Relaxed structures from a DFT study of Si on Al's site at the Al core of the 30° Shockley partial in AlAs (F-43m)

They can include metastable forms and reference structures, such as a clean host or a free molecule. Learned potentials proposed many of the starting structures, and made any amorphous part.

The defect in the dipole's cell (Al287As288Si, charge +1), relaxed in r2SCAN:
576
Lattice="21.4726 -19.6914 0.9582 20.3661 19.6914 -0.876 0 0 16.0645" pbc="T T T"
As 12.513 9.421 -0.377
Al 14.848 10.236 -0.257
Al 28.768 10.234 -0.311
As 17.216 6.144 -0.206
As 24.183 6.133 -0.176
Al 26.493 6.949 -0.229
Al 19.54 6.953 -0.173
As 19.513 9.411 -0.186
As 26.464 9.404 -0.233
Al 21.833 10.224 -0.181
As 14.873 12.704 -0.233
Al 17.209 13.512 -0.154
Al 24.149 13.499 -0.175
Al 17.285 3.689 -0.139
Al 24.251 3.678 -0.118
As 21.834 12.683 -0.144
As 17.271 15.974 -0.064
As 24.17 15.957 -0.097
Al 15.238 0.417 0.039
Al 22.067 0.401 0.028
Al 19.606 16.807 -0.041
As 12.994 -0.461 0.127
Al 26.915 -2.859 0.223
Al 13.016 -2.924 0.282
As 29.344 -6.948 0.382
As 31.702 -3.596 0.373
Al 10.745 -6.309 0.467
Al 31.672 -6.087 0.472
As 10.779 -3.898 0.472
As 8.403 -7.016 0.595
Al 6.103 -2.902 0.714
Al 34.054 -2.82 0.833
As 6.147 -0.429 0.853
Al 3.908 0.444 0.961
As 41.26 -0.42 1.061
Al 38.957 0.413 1.126
As 34.21 -0.378 1.246
As 4.235 2.887 1.21
Al 6.596 3.687 1.274
As 6.653 6.148 1.374
Al 34.545 3.762 1.49
As 34.588 6.206 1.518
As 32.243 3.014 1.643
Al 8.999 6.936 1.554
Al 29.961 6.99 1.65
Al 11.346 10.265 1.608
As 11.439 2.82 1.665
As 13.706 6.141 1.708
As 29.944 9.438 1.671
As 9.597 -0.615 1.758
Al 13.763 3.681 1.783
Al 27.719 3.685 1.833
As 20.706 6.134 1.842
As 27.665 6.142 1.767
Al 23.023 6.949 1.833
Al 16.037 6.959 1.788
As 16.02 9.421 1.764
As 22.992 9.406 1.823
Al 18.349 10.231 1.819
Al 25.307 10.218 1.784
As 25.299 12.674 1.816
As 30.09 -0.432 1.917
As 18.457 2.862 1.891
As 25.421 2.857 1.89
Al 20.774 3.678 1.903
As 18.362 12.693 1.856
Al 20.686 13.51 1.874
Al 23.057 16.804 1.937
As 23.267 -0.421 2.032
Al 25.574 0.403 1.995
As 20.736 15.972 1.96
As 16.306 -0.415 2.102
Al 11.786 0.405 2.055
Al 18.61 0.41 2.054
As 18.755 -16.817 2.212
Al 21.073 -15.986 2.172
As 21.143 -13.526 2.249
As 21.084 -3.69 2.179
Al 16.439 -2.872 2.21
Al 23.401 -2.875 2.181
Al 16.532 -12.685 2.313
Al 23.467 -12.707 2.257
As 16.534 -10.232 2.334
As 23.492 -10.246 2.283
Al 18.848 -9.418 2.287
Al 25.819 -9.432 2.326
As 18.825 -6.962 2.269
As 25.813 -6.97 2.296
Al 21.142 -6.147 2.25
As 14.141 -3.707 2.309
As 28.1 -3.691 2.27
Al 30.421 -2.837 2.307
Al 32.216 0.666 2.319
Al 14.182 -6.167 2.352
Al 28.14 -6.151 2.366
Al 9.565 -3.017 2.399
As 30.495 -10.276 2.467
Al 11.896 -9.454 2.465
As 11.882 -7.006 2.497
As 32.84 -6.944 2.512
Al 7.241 -6.209 2.616
Al 35.183 -6.159 2.729
As 7.255 -3.757 2.671
Al 7.499 0.414 2.739
As 35.241 -3.697 2.821
Al 37.594 -2.885 2.914
As 2.831 -0.422 2.975
Al 0.538 0.42 3.033
As 37.814 -0.43 3.121
Al 35.519 0.377 3.235
As 7.818 2.825 3.267
As 35.664 2.859 3.452
Al 33.434 7.002 3.545
Al 10.187 3.592 3.606
As 10.181 6.076 3.591
As 12.512 9.418 3.64
Al 31.14 3.825 3.682
As 31.106 6.255 3.663
Al 12.51 6.941 3.693
Al 28.784 10.235 3.697
As 14.943 2.858 3.831
As 28.889 2.857 3.824
As 17.21 6.136 3.811
As 24.194 6.134 3.837
Al 19.536 6.95 3.843
Al 26.503 6.958 3.781
As 19.514 9.41 3.828
As 26.473 9.413 3.779
Al 14.846 10.235 3.763
Al 21.835 10.228 3.834
As 14.867 12.702 3.792
Al 24.163 13.509 3.84
As 21.95 2.857 3.918
Al 17.274 3.678 3.881
Al 24.256 3.677 3.892
As 21.845 12.689 3.869
Al 17.202 13.511 3.868
As 24.216 15.974 3.915
As 26.691 -0.425 4.042
Al 22.102 0.403 4.032
Al 28.989 0.381 3.961
As 17.256 15.973 3.966
Al 19.588 16.804 3.982
As 19.802 -0.418 4.053
Al 15.084 0.41 4.077
As 22.218 -16.811 4.174
Al 17.601 -15.99 4.236
Al 24.551 -15.983 4.183
As 17.61 -3.694 4.214
As 24.576 -3.698 4.212
Al 19.917 -2.873 4.179
Al 26.896 -2.872 4.244
As 12.747 -0.429 4.191
As 17.67 -13.527 4.304
As 24.626 -13.523 4.268
Al 19.986 -12.704 4.265
Al 26.96 -12.709 4.331
As 20.002 -10.243 4.293
As 26.995 -10.243 4.347
Al 22.323 -9.427 4.288
As 15.356 -6.973 4.344
As 22.307 -6.967 4.267
Al 17.665 -6.15 4.279
Al 24.631 -6.156 4.29
Al 12.958 -2.883 4.302
As 13.072 -10.25 4.444
Al 15.378 -9.425 4.355
As 29.345 -6.949 4.397
As 31.706 -3.59 4.38
Al 29.33 -9.427 4.451
Al 10.691 -6.151 4.49
Al 31.673 -6.082 4.486
As 10.646 -3.66 4.502
As 8.398 -7.002 4.608
Al 6.173 -2.9 4.724
Al 34.081 -2.852 4.833
As 6.431 -0.433 4.818
Al 4.089 0.412 4.945
Al 32.279 0.666 4.905
As 41.206 -0.423 5.101
Al 38.912 0.415 5.174
As 4.264 2.869 5.216
As 34.414 -0.443 5.276
Al 6.613 3.675 5.273
As 6.662 6.14 5.378
Al 34.567 3.761 5.481
As 34.596 6.206 5.534
Al 9.003 6.934 5.563
Al 11.345 10.266 5.623
As 11.395 2.789 5.706
As 32.281 2.997 5.661
As 13.694 6.121 5.728
Al 29.951 7.011 5.69
As 29.94 9.454 5.699
Al 13.739 3.655 5.809
Al 27.711 3.688 5.813
As 27.66 6.146 5.783
Al 16.029 6.946 5.805
Al 23.025 6.947 5.844
As 16.017 9.41 5.78
As 22.992 9.403 5.837
Al 18.348 10.225 5.834
Al 25.306 10.214 5.798
As 25.295 12.668 5.836
As 18.463 2.862 5.903
As 25.413 2.858 5.906
Al 20.779 3.677 5.915
As 20.709 6.133 5.856
As 18.366 12.686 5.868
Al 20.69 13.508 5.885
Al 23.064 16.808 5.939
As 30.273 -0.367 5.961
Al 18.625 0.409 6.035
Al 25.535 0.401 6.034
As 20.745 15.97 5.967
As 16.328 -0.421 6.053
As 23.239 -0.425 6.067
As 18.743 -16.815 6.23
Al 21.064 -15.984 6.191
As 21.078 -3.692 6.203
Al 16.441 -2.876 6.209
Al 23.393 -2.878 6.201
As 21.139 -13.524 6.266
Al 16.536 -12.682 6.326
Al 23.463 -12.7 6.274
As 23.492 -10.24 6.299
Al 18.849 -9.418 6.306
Al 25.821 -9.426 6.344
As 18.823 -6.962 6.291
As 25.819 -6.963 6.312
Al 21.139 -6.149 6.27
As 14.143 -3.714 6.286
As 28.121 -3.672 6.281
Al 30.445 -2.8 6.313
Al 11.656 0.39 6.273
As 16.535 -10.229 6.356
As 11.884 -7.008 6.445
Al 14.187 -6.17 6.352
Al 28.149 -6.138 6.38
As 30.497 -10.279 6.481
Al 11.895 -9.454 6.45
As 32.836 -6.944 6.529
Al 7.237 -6.222 6.64
Al 9.537 -3.013 6.635
As 7.232 -3.775 6.723
Al 35.178 -6.158 6.756
As 35.224 -3.693 6.862
Al 37.577 -2.878 6.942
As 2.866 -0.416 6.923
Al 0.568 0.42 7.006
Al 7.365 0.439 6.961
As 37.752 -0.417 7.186
As 9.539 -0.607 7.257
Al 35.455 0.445 7.317
As 7.779 2.859 7.304
As 35.663 2.898 7.478
Al 10.165 3.609 7.636
As 10.172 6.089 7.609
Al 33.428 7.009 7.555
Al 31.118 3.751 7.671
As 31.117 6.201 7.675
Al 12.507 6.943 7.709
As 12.513 9.419 7.654
Al 28.769 10.234 7.719
As 14.965 2.86 7.843
As 28.851 2.887 7.832
As 17.216 6.143 7.826
Al 26.494 6.95 7.797
As 19.514 9.41 7.845
As 26.465 9.404 7.797
Al 14.849 10.23 7.779
Al 21.834 10.223 7.85
As 14.876 12.696 7.805
Al 29.032 0.442 7.911
As 21.943 2.855 7.937
Al 17.285 3.688 7.892
Al 24.251 3.677 7.908
As 24.184 6.132 7.854
Al 19.541 6.952 7.858
As 21.835 12.682 7.887
Al 17.211 13.508 7.88
Al 24.15 13.498 7.856
As 24.171 15.957 7.934
As 26.738 -0.415 8.036
As 17.276 15.969 7.97
Al 19.61 16.805 7.994
As 19.76 -0.416 8.078
Al 15.239 0.417 8.07
Al 22.068 0.4 8.058
As 22.228 -16.812 8.181
Al 24.561 -15.985 8.186
As 17.591 -3.689 8.233
As 24.583 -3.692 8.226
Al 19.902 -2.871 8.197
As 12.994 -0.46 8.158
Al 17.611 -15.983 8.259
As 17.673 -13.523 8.322
As 24.63 -13.525 8.275
Al 19.989 -12.701 8.284
Al 26.966 -12.72 8.34
As 20.006 -10.242 8.309
Al 22.326 -9.425 8.306
As 22.312 -6.966 8.283
Al 24.635 -6.152 8.305
Al 17.653 -6.147 8.297
Al 13.016 -2.924 8.314
Al 26.904 -2.867 8.25
As 26.996 -10.251 8.361
Al 15.367 -9.422 8.371
As 15.34 -6.965 8.363
As 29.341 -6.954 8.413
As 31.687 -3.599 8.399
As 13.051 -10.23 8.46
Al 29.33 -9.432 8.466
Al 10.745 -6.309 8.499
Al 31.668 -6.089 8.503
As 10.78 -3.897 8.504
As 8.403 -7.016 8.627
Al 6.103 -2.903 8.744
Al 34.038 -2.83 8.863
As 6.149 -0.429 8.884
Al 3.91 0.444 8.992
As 41.271 -0.423 9.104
Al 38.973 0.411 9.168
As 4.236 2.887 9.242
As 34.194 -0.376 9.292
Al 6.596 3.687 9.307
As 6.654 6.148 9.407
Al 34.558 3.761 9.51
As 34.588 6.204 9.546
Al 9 6.935 9.586
Al 11.347 10.262 9.639
As 11.439 2.819 9.697
As 32.245 3.021 9.69
As 13.706 6.14 9.74
Al 29.951 7.008 9.687
As 29.94 9.452 9.711
As 9.597 -0.615 9.789
Al 13.763 3.68 9.816
Al 27.705 3.695 9.848
As 27.659 6.151 9.801
Al 16.038 6.955 9.821
As 16.022 9.416 9.798
Al 25.306 10.219 9.814
As 25.299 12.675 9.847
As 18.456 2.862 9.923
As 25.412 2.859 9.923
Al 20.773 3.678 9.933
As 20.705 6.134 9.874
Al 23.022 6.949 9.862
As 22.992 9.406 9.854
Al 18.351 10.228 9.852
As 18.366 12.689 9.889
Al 20.69 13.508 9.906
As 30.083 -0.429 9.968
Al 25.558 0.405 10.03
As 20.741 15.969 9.993
Al 23.061 16.803 9.97
As 16.305 -0.415 10.133
As 23.256 -0.422 10.069
Al 11.787 0.405 10.086
Al 18.608 0.41 10.085
As 18.764 -16.818 10.242
Al 21.08 -15.985 10.205
As 21.081 -3.691 10.213
Al 16.439 -2.871 10.243
Al 23.397 -2.876 10.214
As 21.145 -13.526 10.282
Al 16.533 -12.685 10.341
Al 23.469 -12.707 10.289
As 23.492 -10.246 10.316
Al 18.848 -9.419 10.319
As 18.824 -6.963 10.302
As 25.812 -6.971 10.328
Al 21.141 -6.148 10.283
As 14.14 -3.706 10.342
As 28.094 -3.691 10.3
Al 30.414 -2.845 10.334
Al 32.195 0.675 10.326
As 16.533 -10.232 10.366
Al 25.819 -9.432 10.358
Al 14.182 -6.165 10.384
Al 28.139 -6.153 10.396
Al 9.565 -3.016 10.431
As 30.496 -10.277 10.5
Al 11.895 -9.45 10.498
As 11.882 -7.003 10.531
As 32.842 -6.948 10.541
Al 7.241 -6.208 10.646
As 7.255 -3.757 10.703
Al 35.184 -6.16 10.762
Al 7.5 0.415 10.771
As 35.239 -3.69 10.852
Al 37.599 -2.895 10.945
As 2.84 -0.423 11.01
Al 0.549 0.42 11.07
As 37.812 -0.438 11.164
Al 35.53 0.389 11.248
As 7.818 2.825 11.3
As 35.685 2.861 11.47
Al 10.188 3.592 11.639
As 10.181 6.076 11.623
Al 33.436 7.001 11.572
Al 31.11 3.846 11.689
As 31.104 6.267 11.701
Al 12.511 6.94 11.726
As 12.513 9.417 11.672
Al 28.778 10.244 11.733
As 17.21 6.135 11.844
Al 26.496 6.963 11.813
As 26.47 9.418 11.813
Al 14.848 10.234 11.795
As 14.87 12.703 11.822
As 14.942 2.857 11.864
As 28.869 2.876 11.851
Al 17.274 3.676 11.913
Al 24.248 3.681 11.924
As 24.188 6.138 11.869
Al 19.537 6.949 11.876
As 19.515 9.409 11.862
Al 21.836 10.227 11.867
As 21.847 12.688 11.903
Al 17.206 13.507 11.899
Al 24.164 13.509 11.872
As 24.218 15.974 11.948
Al 28.957 0.408 11.971
As 21.944 2.858 11.951
As 17.262 15.969 11.996
Al 19.593 16.802 12.013
As 19.796 -0.419 12.086
As 26.679 -0.423 12.08
Al 15.083 0.409 12.109
Al 22.093 0.404 12.066
As 22.223 -16.81 12.208
Al 24.555 -15.982 12.216
As 17.609 -3.696 12.247
As 24.578 -3.696 12.246
Al 19.915 -2.874 12.213
As 12.746 -0.428 12.223
Al 17.624 -15.986 12.264
As 17.671 -13.525 12.335
As 24.628 -13.522 12.301
Al 19.989 -12.702 12.298
As 20.003 -10.242 12.325
Al 22.325 -9.425 12.321
As 22.309 -6.966 12.3
Al 17.664 -6.152 12.312
Al 24.633 -6.154 12.323
Al 12.957 -2.883 12.335
Al 26.898 -2.871 12.276
Al 26.961 -12.708 12.364
As 26.996 -10.241 12.379
Al 15.378 -9.427 12.386
As 15.355 -6.975 12.376
As 29.345 -6.947 12.429
As 31.702 -3.604 12.401
As 13.071 -10.252 12.476
Al 29.331 -9.427 12.484
Al 10.69 -6.148 12.523
Al 31.677 -6.099 12.517
As 10.645 -3.658 12.535
As 8.396 -6.995 12.643
Al 6.175 -2.9 12.757
Al 34.057 -2.857 12.851
As 6.435 -0.433 12.851
Si 32.259 0.689 12.882
Al 4.094 0.413 12.979
As 41.209 -0.424 13.132
Al 38.919 0.42 13.206
As 4.267 2.87 13.249
As 34.328 -0.392 13.295
Al 6.615 3.677 13.306
As 6.664 6.142 13.411
Al 34.595 3.74 13.498
As 32.283 2.949 13.644
As 34.583 6.186 13.562
Al 9.005 6.935 13.596
As 11.395 2.79 13.738
Al 29.943 7.018 13.725
As 29.937 9.459 13.732
Al 11.348 10.265 13.655
Al 13.739 3.656 13.842
Al 27.697 3.698 13.848
As 13.694 6.122 13.761
As 27.653 6.153 13.816
Al 16.029 6.946 13.837
As 16.018 9.41 13.812
Al 25.304 10.215 13.833
As 30.322 -0.335 13.932
As 18.462 2.862 13.937
As 25.405 2.862 13.937
Al 20.777 3.678 13.95
As 20.707 6.134 13.889
Al 23.023 6.948 13.879
As 22.991 9.404 13.871
Al 18.349 10.224 13.867
As 18.367 12.686 13.902
As 25.294 12.669 13.87
Al 20.691 13.508 13.918
As 20.746 15.969 14
Al 23.066 16.808 13.971
As 16.326 -0.421 14.086
As 23.232 -0.425 14.099
Al 18.623 0.409 14.069
Al 25.524 0.407 14.071
Al 21.07 -15.981 14.225
As 21.078 -3.693 14.236
Al 16.439 -2.877 14.242
Al 23.393 -2.878 14.235
As 18.749 -16.812 14.265
As 21.142 -13.521 14.299
Al 23.466 -12.695 14.307
As 23.497 -10.234 14.332
Al 18.846 -9.422 14.339
As 18.821 -6.965 14.324
As 25.831 -6.95 14.345
Al 21.138 -6.15 14.303
As 14.142 -3.715 14.319
As 28.144 -3.642 14.313
Al 30.487 -2.804 14.349
Al 11.656 0.39 14.306
Al 16.531 -12.693 14.358
As 16.53 -10.238 14.388
Al 25.827 -9.417 14.377
Al 14.186 -6.171 14.384
Al 28.162 -6.121 14.413
As 30.498 -10.276 14.513
Al 11.895 -9.454 14.483
As 11.884 -7.009 14.477
As 32.84 -6.944 14.562
Al 7.236 -6.219 14.676
Al 9.537 -3.012 14.668
Al 35.179 -6.148 14.779
As 7.231 -3.773 14.758
As 35.221 -3.673 14.878
Al 37.58 -2.878 14.967
As 2.867 -0.416 14.954
Al 0.57 0.421 15.038
Al 7.366 0.44 14.995
As 37.727 -0.414 15.193
As 9.539 -0.606 15.291
As 7.779 2.86 15.337
Al 35.436 0.462 15.365
As 35.66 2.908 15.515
As 10.173 6.09 15.642
Al 33.43 7.001 15.59
Al 10.165 3.61 15.669
Al 31.119 3.724 15.709
As 31.124 6.179 15.683
Al 12.507 6.944 15.742
As 14.965 2.86 15.876
As 28.847 2.889 15.857
As 26.758 -0.408 16.048
Al 29.059 0.455 15.952
As 21.943 2.856 15.97
As 19.759 -0.416 16.111
As 22.229 -16.811 16.215
Al 24.562 -15.984 16.219
Al 19.901 -2.871 16.229
Al 17.614 -15.98 16.292
As 24.631 -13.524 16.307
Al 19.988 -12.7 16.316
As 20.007 -10.241 16.342
Al 22.328 -9.422 16.338
As 22.316 -6.963 16.315
Al 17.652 -6.149 16.329
Al 24.64 -6.147 16.338
As 17.591 -3.69 16.264
As 24.592 -3.687 16.257
As 17.671 -13.521 16.355
Al 26.967 -12.717 16.373
As 26.998 -10.248 16.393
Al 15.365 -9.425 16.403
As 15.339 -6.968 16.395
As 13.05 -10.237 16.49
Al 29.331 -9.428 16.498
